Ni₃Fe₂ (Cmmm) was studied in DFT-r2SCAN, where its shear modulus equals 94 GPa and its Young's modulus equals 244 GPa. Within DFT-r2SCAN, Cu2InBS4 (I-4) is found to have a shear modulus of 39 GPa and a Young's modulus of 103 GPa.